Simulation summary

| Crystal | System | Method | Remark | Result |
|---|---|---|---|---|
| clean β-Si$_{3}$N$_{4}$(0001) surface | F atom (bonded to C; one of 6 alike) of intact adsorbed hexafluoroacetylacetone (enol), coverage 0.67 × 10¹⁴ cm⁻² | r2SCAN+rVV10 | the surface is metastable, as it has a lower form; at best metastable, as a reacted form is lower | bond distance R(F–C) 1.34 angstrom; height above the topmost non-hydrogen atom of the adsorbate-free surface 2.0 angstrom |
| reaction in water in which H$_{2}$O$_{2}$, acting with NH$_{3}$, oxidizes the Ge–Si bond of GeH$_{2}$(OH)-SiH$_{3}$ (a molecular model of SiGe) | stepwise oxidation mechanism, with 3 additional explicit waters, etchant as a preformed complex at 1 M | B3LYP-D4/C-PCM | this method missed its lab check; ωB97M-V's barriers for Ge and SiGe are far above those from measured etch rates | ΔG(lower → upper point) at T = 25 °C using the barrier-determining pair from ωB97M-V 54.6 kJ mol⁻¹ |
| cubic diamond (carbon) | Sb on a lattice site, charge 0, spin 1/2, about C3v symmetry, nucleus: C with 4 C at 1.53 to 1.55 Å, 4.39 Å from the atom with the most spin, mean of 3 alike | DD-PBE0 on HSE06 geometries | the cell is far too small for this state | isotropic ¹³C hyperfine coupling constant 39.5 MHz; dipolar part of the ¹³C hyperfine interaction, (A∥ − A$_{iso}$)/2 0.46 MHz; Voronoi spin population of the atom 0.009 electrons |
| amorphous Ga-Zn-O with Ga:Zn = 1:2 | O atom (bonded to 1 Ga and 3 Zn; 2.84 Å from the defect) at an O vacancy holding one H (charge +1; as H on metal; the missing O was bonded to 1 Ga and 2 Zn; nearest metals Ga at 1.8 Å, Zn at 1.9 Å, Zn at 2.4 Å, Zn at 3.3 Å and Zn at 3.4 Å) | LAK on r2SCAN geometries | such values missed their lab check; a learned potential made the glass | ¹⁷O quadrupole coupling constant (C_Q) -2.34 MHz |